PBEsol run on Ti2NbAlC2 (P63/mmc) finished: volume = 12.8 A^3/atom
r2SCAN+rVV10 run on GeSbSe (C2/m) finished: volume = 28.3 A^3/atom